First-principles data

formula  space group  theory  remark  alloy formation energy referenced to the Ia-3 phases of tin and germanium [meV per atom]
orthorhombic SnGe  Iba2  PBE  doubtful: it includes the strain energy of another functional's geometry  22.15